{"compound": "amorphous mixed oxide of indium, gallium and zinc in the atomic proportions 2:2:1", "system": "In atom (bonded to 6 O and 1 H; to 6 O without the defect; 2.02 Å from the defect) at interstitial H (charge -1; as H on metal; nearest metals In at 1.8 Å, In at 2.0 Å, Ga at 2.8 Å, In at 3.1 Å and Zn at 3.2 Å)", "method": "r2SCAN", "remark": "not checked against measurements; a learned potential made the glass; usually not the lowest form at this charge; without the cell's charged background, about 0.2 eV higher per unit of positive charge; with the core hole its sign may differ", "initial-state In 1s binding-energy shift (relative to its element's mean in the defect-free film) [eV]": 0.38, "initial-state In 1s binding-energy shift (relative to the same atom without the defect) [eV]": 0.06}
{"compound": "amorphous mixed oxide of indium, gallium and zinc in the atomic proportions 1:3:2", "system": "In atom (bonded to 5 O; 2.56 Å from the defect) at interstitial H (charge +1; as a hydroxyl; nearest metals Zn at 2.4 Å, Zn at 2.5 Å, In at 2.6 Å, Ga at 2.6 Å and In at 2.7 Å)", "method": "r2SCAN", "remark": "not checked against measurements; a learned potential made the glass; without the cell's charged background, about 0.2 eV higher per unit of positive charge; with the core hole its sign may differ", "initial-state In 1s binding-energy shift (relative to its element's mean in the defect-free film) [eV]": 0.28, "initial-state In 1s binding-energy shift (relative to the same atom without the defect) [eV]": 0.20}
{"compound": "indium zinc oxide (amorphous, 2 In per 1 Zn)", "system": "In atom (bonded to 5 O; 3.05 Å from the defect) at interstitial H (charge -1; as H on metal; nearest metals Zn at 1.6 Å, In at 2.1 Å, In at 3.1 Å, In at 3.6 Å and Zn at 3.6 Å)", "method": "r2SCAN", "remark": "not checked against measurements; a learned potential made the glass; usually not the lowest form at this charge; without the cell's charged background, about 0.2 eV higher per unit of positive charge; with the core hole its sign may differ", "initial-state In 1s binding-energy shift (relative to its element's mean in the defect-free film) [eV]": 0.26, "initial-state In 1s binding-energy shift (relative to the same atom without the defect) [eV]": -0.01}
{"compound": "amorphous mixed oxide of indium, gallium and zinc in the atomic proportions 2:1:2", "system": "In atom (bonded to 5 O; to 6 O without the defect; 2.40 Å from the defect) at an O vacancy (charge 0; the missing O was bonded to 3 In and 1 Ga; nearest metals Ga at 1.8 Å, In at 2.0 Å, In at 2.4 Å, In at 2.5 Å and Ga at 3.5 Å)", "method": "r2SCAN", "remark": "not checked against measurements; a learned potential made the glass; with the core hole its sign may differ", "initial-state In 1s binding-energy shift (relative to its element's mean in the defect-free film) [eV]": -0.03, "initial-state In 1s binding-energy shift (relative to the same atom without the defect) [eV]": 0.48}
{"compound": "amorphous mixed oxide of indium, gallium and zinc in the atomic proportions 2:1:1", "system": "In atom (bonded to 5 O; 3.26 Å from the defect) at interstitial H (charge -1; as H on metal; nearest metals Zn at 1.7 Å, Zn at 1.8 Å, In at 2.1 Å, In at 3.1 Å and In at 3.3 Å)", "method": "r2SCAN", "remark": "not checked against measurements; a learned potential made the glass; usually not the lowest form at this charge; without the cell's charged background, about 0.2 eV higher per unit of positive charge; with the core hole its sign may differ", "initial-state In 1s binding-energy shift (relative to its element's mean in the defect-free film) [eV]": 0.30, "initial-state In 1s binding-energy shift (relative to the same atom without the defect) [eV]": 0.02}
{"compound": "amorphous-phase InGaZnO4", "system": "In atom (with a share of the trapped electrons; neighbours O at 2.10, 2.21, 2.34 and 2.41 Å; nearest metal In at 2.98 Å; 2.09 Å from the defect) at an O vacancy holding one H (charge -1; as H on metal; the missing O was bonded to 2 Ga and 1 Zn; nearest metals In at 2.0 Å, In at 2.1 Å, In at 2.4 Å, Ga at 2.8 Å and Ga at 3.5 Å)", "method": "r2SCAN", "remark": "not checked against measurements; a learned potential made the glass; it may ionize in a larger cell; metals trap two of the electrons, and in HSE06 such forms are almost never as stable as charge +1; without the cell's charged background, about 0.2 eV higher per unit of positive charge; with the core hole its sign may differ", "initial-state In 1s binding-energy shift (relative to its element's mean in the defect-free film) [eV]": -0.09, "initial-state In 1s binding-energy shift (relative to the same atom without the defect) [eV]": -0.17}
{"compound": "amorphous mixed oxide of indium, gallium and zinc in the atomic proportions 3:1:1", "system": "In atom (bonded to 5 O and 1 H; to 6 O without the defect; 1.84 Å from the defect) at an O vacancy holding two H (charge 0; as two H on metals; the missing O was bonded to 3 In; nearest metals In at 2.0 Å, In at 2.2 Å, In at 2.5 Å, Zn at 2.6 Å and In at 3.6 Å)", "method": "r2SCAN", "remark": "not checked against measurements; a learned potential made the glass; with the core hole its sign may differ", "initial-state In 1s binding-energy shift (relative to its element's mean in the defect-free film) [eV]": 0.00, "initial-state In 1s binding-energy shift (relative to the same atom without the defect) [eV]": -0.29}
{"compound": "amorphous In-Ga-Zn oxide (In:Ga:Zn = 1:4:1)", "system": "In atom (bonded to 5 O; 2.66 Å from the defect) at interstitial H (charge +1; as a hydroxyl; nearest metals Ga at 2.4 Å, Ga at 2.5 Å, Ga at 2.6 Å, Ga at 2.6 Å and In at 2.7 Å)", "method": "r2SCAN", "remark": "not checked against measurements; a learned potential made the glass; without the cell's charged background, about 0.2 eV higher per unit of positive charge; with the core hole its sign may differ", "initial-state In 1s binding-energy shift (relative to its element's mean in the defect-free film) [eV]": 0.20, "initial-state In 1s binding-energy shift (relative to the same atom without the defect) [eV]": 0.18}
{"compound": "amorphous mixed oxide of indium, gallium and zinc in the atomic proportions 5:1:3", "system": "In atom (bonded to 6 O; 3.35 Å from the defect) at interstitial H (charge +1; as a hydroxyl; nearest metals Zn at 2.4 Å, In at 2.6 Å, Ga at 2.6 Å, In at 2.8 Å and In at 3.1 Å)", "method": "r2SCAN", "remark": "not checked against measurements; a learned potential made the glass; without the cell's charged background, about 0.2 eV higher per unit of positive charge; with the core hole its sign may differ", "initial-state In 1s binding-energy shift (relative to its element's mean in the defect-free film) [eV]": 0.12, "initial-state In 1s binding-energy shift (relative to the same atom without the defect) [eV]": 0.16}
{"compound": "amorphous mixed oxide of indium, gallium and zinc in the atomic proportions 4:1:1", "system": "In atom (bonded to 5 O and 1 H; to 6 O without the defect; 2.29 Å from the defect) at an O vacancy holding two H (charge +2; as one H on metal and a hydroxyl; the missing O was bonded to 2 In, 1 Ga and 1 Zn; nearest metals In at 1.6 Å, Ga at 2.4 Å, In at 2.5 Å, Zn at 2.8 Å and In at 3.7 Å)", "method": "r2SCAN", "remark": "not checked against measurements; a learned potential made the glass; without the cell's charged background, about 0.2 eV higher per unit of positive charge; with the core hole its sign may differ", "initial-state In 1s binding-energy shift (relative to its element's mean in the defect-free film) [eV]": 0.11, "initial-state In 1s binding-energy shift (relative to the same atom without the defect) [eV]": 0.26}
{"compound": "indium gallium oxide (amorphous, 1 In per 5 Ga)", "system": "In atom (bonded to 5 O; 3.08 Å from the defect) at an O vacancy (charge 0; the missing O was bonded to 3 Ga; nearest metals Ga at 1.5 Å, Ga at 1.6 Å, Ga at 2.3 Å, In at 3.1 Å and Ga at 3.4 Å)", "method": "r2SCAN", "remark": "not checked against measurements; a learned potential made the glass; with the core hole its sign may differ", "initial-state In 1s binding-energy shift (relative to its element's mean in the defect-free film) [eV]": 0.56, "initial-state In 1s binding-energy shift (relative to the same atom without the defect) [eV]": 0.23}
{"compound": "indium zinc oxide (amorphous, 1 In per 2 Zn)", "system": "In atom (bonded to 5 O; 3.25 Å from the defect) at interstitial H (charge -1; as H on metal; nearest metals Zn at 1.6 Å, In at 2.0 Å, Zn at 2.3 Å, Zn at 2.8 Å and In at 3.3 Å)", "method": "r2SCAN", "remark": "not checked against measurements; a learned potential made the glass; usually not the lowest form at this charge; without the cell's charged background, about 0.2 eV higher per unit of positive charge; with the core hole its sign may differ", "initial-state In 1s binding-energy shift (relative to its element's mean in the defect-free film) [eV]": -0.08, "initial-state In 1s binding-energy shift (relative to the same atom without the defect) [eV]": 0.12}
{"compound": "amorphous In-Ga-Zn oxide (In:Ga:Zn = 5:1:6)", "system": "In atom (bonded to 6 O; to 5 O without the defect; 3.36 Å from the defect) at interstitial H (charge -1; as H on metal; nearest metals Zn at 1.6 Å, In at 2.0 Å, Zn at 3.0 Å, Ga at 3.1 Å and Zn at 3.2 Å)", "method": "r2SCAN", "remark": "not checked against measurements; a learned potential made the glass; usually not the lowest form at this charge; without the cell's charged background, about 0.2 eV higher per unit of positive charge; with the core hole its sign may differ", "initial-state In 1s binding-energy shift (relative to its element's mean in the defect-free film) [eV]": -0.30, "initial-state In 1s binding-energy shift (relative to the same atom without the defect) [eV]": -0.19}
{"compound": "amorphous In-Ga-Zn oxide (In:Ga:Zn = 3:1:2)", "system": "In atom (bonded to 5 O; 3.77 Å from the defect) at interstitial H (charge -1; as H on metal; nearest metals In at 1.8 Å, In at 2.0 Å, In at 2.8 Å, In at 3.0 Å and In at 3.4 Å)", "method": "r2SCAN", "remark": "not checked against measurements; a learned potential made the glass; usually not the lowest form at this charge; includes a lasting rearrangement of the glass; without the cell's charged background, about 0.2 eV higher per unit of positive charge; with the core hole its sign may differ", "initial-state In 1s binding-energy shift (relative to its element's mean in the defect-free film) [eV]": 0.39, "initial-state In 1s binding-energy shift (relative to the same atom without the defect) [eV]": -0.07}
{"compound": "amorphous mixed oxide of indium, gallium and zinc in the atomic proportions 1:2:1", "system": "In atom (bonded to 5 O; 1.80 Å from the defect) at an O vacancy (charge +2; the missing O was bonded to 1 In and 2 Ga; nearest metals In at 1.8 Å, Ga at 1.9 Å, Ga at 2.2 Å, Ga at 3.5 Å and Zn at 3.7 Å)", "method": "r2SCAN", "remark": "not checked against measurements; a learned potential made the glass; includes a lasting rearrangement of the glass; without the cell's charged background, about 0.2 eV higher per unit of positive charge; with the core hole its sign may differ", "initial-state In 1s binding-energy shift (relative to its element's mean in the defect-free film) [eV]": 0.07, "initial-state In 1s binding-energy shift (relative to the same atom without the defect) [eV]": 0.02}
{"compound": "indium zinc oxide (amorphous, 1 In per 1 Zn)", "system": "In atom (bonded to 5 O and 1 H; to 6 O without the defect; 2.20 Å from the defect) at interstitial H (charge -1; as H on metal; nearest metals Zn at 1.7 Å, Zn at 1.8 Å, In at 2.2 Å, Zn at 3.3 Å and Zn at 3.3 Å)", "method": "r2SCAN", "remark": "not checked against measurements; a learned potential made the glass; usually not the lowest form at this charge; includes a lasting rearrangement of the glass; without the cell's charged background, about 0.2 eV higher per unit of positive charge; with the core hole its sign may differ", "initial-state In 1s binding-energy shift (relative to its element's mean in the defect-free film) [eV]": -0.03, "initial-state In 1s binding-energy shift (relative to the same atom without the defect) [eV]": 0.24}
{"compound": "indium zinc oxide (amorphous, 1 In per 3 Zn)", "system": "In atom (bonded to 6 O; 2.21 Å from the defect) at an O vacancy (charge +2; the missing O was bonded to 4 In; nearest metals In at 2.2 Å, In at 2.5 Å, In at 2.6 Å, In at 2.6 Å and Zn at 2.9 Å)", "method": "r2SCAN", "remark": "not checked against measurements; a learned potential made the glass; without the cell's charged background, about 0.2 eV higher per unit of positive charge; with the core hole its sign may differ", "initial-state In 1s binding-energy shift (relative to its element's mean in the defect-free film) [eV]": 0.10, "initial-state In 1s binding-energy shift (relative to the same atom without the defect) [eV]": 0.38}
{"compound": "amorphous mixed oxide of indium, gallium and zinc in the atomic proportions 10:1:1", "system": "In atom (neighbours O at 2.09, 2.12, 2.15, 2.23 and 2.34 Å; H at 1.86 Å; nearest metal In at 3.19 Å; 1.86 Å from the defect) at interstitial H (charge -1; as H on metal; nearest metals In at 1.9 Å, In at 2.2 Å, In at 2.5 Å, In at 3.4 Å and In at 3.6 Å)", "method": "r2SCAN", "remark": "not checked against measurements; a learned potential made the glass; usually not the lowest form at this charge; includes a lasting rearrangement of the glass; without the cell's charged background, about 0.2 eV higher per unit of positive charge; with the core hole its sign may differ", "initial-state In 1s binding-energy shift (relative to its element's mean in the defect-free film) [eV]": -0.44, "initial-state In 1s binding-energy shift (relative to the same atom without the defect) [eV]": 0.28}
{"compound": "indium zinc oxide (amorphous, 1 In per 5 Zn)", "system": "In atom (bonded to 5 O; 3.38 Å from the defect) at interstitial H (charge -1; as H on metal; nearest metals Zn at 1.6 Å, Zn at 1.7 Å, Zn at 2.4 Å, Zn at 2.6 Å and Zn at 3.1 Å)", "method": "r2SCAN", "remark": "not checked against measurements; a learned potential made the glass; usually not the lowest form at this charge; without the cell's charged background, about 0.2 eV higher per unit of positive charge; with the core hole its sign may differ", "initial-state In 1s binding-energy shift (relative to its element's mean in the defect-free film) [eV]": -0.04, "initial-state In 1s binding-energy shift (relative to the same atom without the defect) [eV]": -0.17}
{"compound": "amorphous In-Ga-Zn oxide (In:Ga:Zn = 4:2:3)", "system": "In atom (bonded to 5 O; 3.22 Å from the defect) at interstitial H (charge +1; as a hydroxyl; nearest metals In at 2.6 Å, In at 2.7 Å, Zn at 2.9 Å, In at 3.2 Å and In at 3.3 Å)", "method": "r2SCAN", "remark": "not checked against measurements; a learned potential made the glass; without the cell's charged background, about 0.2 eV higher per unit of positive charge; with the core hole its sign may differ", "initial-state In 1s binding-energy shift (relative to its element's mean in the defect-free film) [eV]": 0.66, "initial-state In 1s binding-energy shift (relative to the same atom without the defect) [eV]": 0.10}
{"compound": "amorphous mixed oxide of indium, gallium and zinc in the atomic proportions 3:2:1", "system": "In atom (neighbours O at 2.14, 2.16, 2.16, 2.18 and 2.24 Å; nearest metal Ga at 3.12 Å; 2.05 Å from the defect) at an O vacancy (charge +2; the missing O was bonded to 2 In and 1 Ga; nearest metals In at 2.0 Å, In at 2.4 Å, Ga at 2.6 Å, Ga at 3.0 Å and Ga at 3.4 Å)", "method": "r2SCAN", "remark": "not checked against measurements; a learned potential made the glass; without the cell's charged background, about 0.2 eV higher per unit of positive charge; with the core hole its sign may differ", "initial-state In 1s binding-energy shift (relative to its element's mean in the defect-free film) [eV]": 0.45, "initial-state In 1s binding-energy shift (relative to the same atom without the defect) [eV]": 0.38}
{"compound": "amorphous mixed oxide of indium, gallium and zinc in the atomic proportions 1:1:2", "system": "In atom (bonded to 5 O; 3.06 Å from the defect) at interstitial H (charge +1; as a hydroxyl; nearest metals Ga at 2.3 Å, Zn at 2.4 Å, Zn at 2.5 Å, Zn at 2.6 Å and In at 3.1 Å)", "method": "r2SCAN", "remark": "not checked against measurements; a learned potential made the glass; without the cell's charged background, about 0.2 eV higher per unit of positive charge; with the core hole its sign may differ", "initial-state In 1s binding-energy shift (relative to its element's mean in the defect-free film) [eV]": 0.21, "initial-state In 1s binding-energy shift (relative to the same atom without the defect) [eV]": 0.09}